Simulation summary

Neutral antisite S on the Se sublattice (S(Se)) (site 5 of 5) in W2Nb2S3Se5 (Pm, No. 6) (24-atom cell) was studied in rVV10, where its DOS near E_F (about ±0.4 eV) equals 0.468 states/eV per atom.

Within hybrid DFT (HSE06), Co substituting for Rh (14-fold site) in Rh3NiAl4 (P4/mmm) (1 in 12) is found to have a DOS near E_F (about ±0.4 eV) of 0.247 states/eV per atom.

Within DFT (PBEsol), As substituting for Te (next to 1 Pt and 2 V) in a sheet of PtV2Te6 (1 in 18) is found to have a DOS near E_F (about ±0.4 eV) of 0.608 states/eV per atom, a spin polarization near the Fermi level of -7.24 % and a largest local spin magnetic moment μ_spin of 0.937 μB.

Within HSE12s, As on the Ti site (As(Ti)) in anti-CdI2-type dititanium oxide (1 in 18) is found to have a DOS near E_F (about ±0.4 eV) of 0.317 states/eV per atom.

Within hybrid DFT (HSE06), Rh3IrMg4 (R-3m, No. 166) is found to have a DOS near E_F (about ±0.4 eV) of 0.369 states/eV per atom.

Mg on the Nb site (Mg(Nb)) in 2H-niobium disulfide (P63/mmc, No. 194) (1 in 8) was studied in hybrid DFT (HSE06) (remark: doubtful: a missing or small moment may come from starting with too little spin, or none), where its DOS near E_F (about ±0.4 eV) equals 0.445 states/eV per atom.

Within DFT (PBEsol), Pd on the Ag site (Pd(Ag)) in AgSr4 (R-3m, No. 166) (1 in 7) is found to have a DOS near E_F (about ±0.4 eV) of 0.946 states/eV per atom.

A neutral B vacancy (V(B)) in Pt6Mg2B (Fm-3m, No. 225) (36-atom cell) was studied in AM05, where its DOS near E_F (about ±0.4 eV) equals 0.627 states/eV per atom.

Within r2SCAN+SOC, a neutral Mo vacancy (V(Mo)) (next to 2 Mo and 6 W) in Mo5W3 (Im-3m, No. 229) (32-atom cell) is found to have a DOS near E_F (about ±0.4 eV) of 0.494 states/eV per atom.

Within mBEEF, Br on the S site (Br(S)) (site 2 of 3) in PtSnS3Te (P3m1, No. 156) (1 in 12) is found to have a DOS near E_F (about ±0.4 eV) of 0.420 states/eV per atom.

Within vdW-DF-C09, a neutral Ni vacancy (V(Ni)) in NiIrBaAs2 (I-4m2, No. 119) (25-atom cell) is found to have a DOS near E_F (about ±0.4 eV) of 0.785 states/eV per atom.

A neutral Au vacancy (V(Au)) (next to 3 In and 6 Mg) in InAuMg (P-62m, No. 189) (27-atom cell) was studied in r2SCAN+rVV10, where its DOS near E_F (about ±0.4 eV) equals 0.307 states/eV per atom.